Simulation summary

compound & symmetry & system & method & remark & result \\
\hline
Tl3InSe4 & I-42m & - & r2SCAN+rVV10 & - & enthalpy of formation -0.52 eV/atom \\
Cs3BaZrSbTe3 & P21/c & temperature: 300 & r2SCAN & - & max. principal κ_L (300 K, BTE, r2SCAN) 0.21 W/m·K; directionally averaged lattice thermal conductivity κ_l at room temperature for a monoisotopic composition (Peierls–Boltzmann equation, r2SCAN) 0.19 W/m·K; Γ_4ph/Γ_total of heat-carrying phonons at room temperature (r2SCAN, BTE) 21.1 %; cutoff MFP giving half of the total lattice thermal conductivity at room temperature by the BTE with the r2SCAN meta-GGA 2.8 nm; BTE-calculated LTC along the a axis at room temperature using r2SCAN 0.21 W/m·K; component of the lattice thermal conductivity tensor along b at room temperature (DFT-r2SCAN, BTE) 0.17 W/m·K \\
CdZnI4 & I41cd & - & r2SCAN & - & modulus of rigidity 4 GPa; E 10 GPa \\
TiV2AlC2 & P63/mmc & - & r2SCAN & - & electrical resistivity of a square nanowire 8 nm wide at room temperature (r2SCAN) 23.8 μΩ·cm \\
Cd2MgCs2Te4 & Ibam, orthorhombic & temperature: 300, mass of: Cd, mass: 200.6 & Boltzmann equation in PET-MAD, on a structure that the potential relaxed and DFT didn't, with Cd's mass set to 200.6 & - & orientationally averaged κ_ph at room temperature from the BTE with a machine-learned force field and an artificial mass for one element 0.41 W/m·K; phonon thermal conductivity κ_ph in the best heat-conducting direction at room temperature with the mass of one atomic species altered (Boltzmann transport, machine learning interatomic potential) 0.46 W/m·K; lattice thermal conductivity along the least conductive direction at room temperature (BTE, machine-learned potential, atomic mass of one element changed) 0.33 W/m·K; ratio of maximum to minimum directional lattice thermal conductivity at room temperature from the Boltzmann transport equation with a machine learning potential and a modified atomic mass for one element 1.38; directionally averaged lattice thermal conductivity of the isotopically pure crystal at room temperature from the Boltzmann transport equation using a machine-learned interatomic potential, with a modified mass for one element 0.42 W/m·K; phonon ⟨Γ/ω⟩ at room temperature (MLIP, BTE, modified mass for one element) 4.42 % \\
Nb8LiO10 & I4_1/amd, tetragonal & - & r2SCAN & - & incompressibility 172 GPa \\
TcNb3Si8 & P4/mmm, tetragonal & - & r2SCAN & - & density 5.89 g/cc; energy relative to the most stable decomposition products 87 meV/atom; atomization energy per atom 5.68 eV/atom; total density of states (TDOS) at E_F 0.19 per eV per atom \\
Bi3In & P-3m1, trigonal & - & r2SCAN+rVV10 & - & total magnetic moment per atom 0.00 μB/atom \\
Co3Ge7 & Im-3m & - & r2SCAN & - & incompressibility 139 GPa \\
Li2Hf3N4 & R-3m & (0001) surface & r2SCAN & - & γ_surf 0.38 J/m2 \\
V2TiCrRbO8 & Cm, monoclinic & - & r2SCAN & - & mean atomic volume 11.4 A^3/atom \\
Si7As5 & P2/m, monoclinic & (1 0 2) slab & r2SCAN & perhaps lowered by a distortion & γ_surf 0.35 J/m2 \\
ZnBeFe2Si2O8 & R3 & - & r2SCAN+U & - & total magnetic moment per atom 0.00 μB/atom \\
ordered Ga0.5Al0.5S & C2/c, monoclinic & - & r2SCAN & - & mean atomic volume 24.3 A^3/atom \\
MgAu2O4 & I41 & (110) surface & r2SCAN & - & γ_surf 1.47 J/m2 \\
ZnAg4P12 & P2_1, monoclinic & temperature: 300 & HSE06 & - & phonon thermal conductivity along c at room temperature from Boltzmann transport calculations with the HSE06 hybrid functional 1.45 W/m·K \\